First-principles data

Zn2SeTe (space group R3m), -2.4% biaxial strain in the (0001) plane; PBEsol (remark: doubtful); strain component in the direction normal to (0001) 1.645 %
Ca1 Mg14 Nb1 (space group P-6m2), (0001) biaxial strain, ε = -1.6%; PBEsol; strain component in the direction normal to (0001) 0.671 %
C1 Hf1 N1 Zr1 (space group R3m), (0001) biaxial strain, ε = -0.75%; PBEsol; strain component in the direction normal to (0001) 0.467 %
WMoS3Se (space group P3m1), -1% biaxial strain in the (0001) plane; PBE+D3(BJ); strain component in the direction normal to (0001) 0.360 %
Hg6 S2 Se3 Te1 (space group P3m1), (0001) biaxial strain, ε = -2%; r2SCAN; strain component in the direction normal to (0001) 1.786 %
C3 Nb2 Ta1 (space group P-3m1), (0001) biaxial strain, ε = +1.6%; PBE; strain component in the direction normal to (0001) -1.140 %
Ti2NbN3 (space group P-3m1), -1.2% biaxial strain in the (0001) plane; PBE; strain component in the direction normal to (0001) 1.221 %
Cd1 Cl2 (space group R-3m), (0001) biaxial strain, ε = +2%; PBE+D3(BJ); strain component in the direction normal to (0001) -2.047 %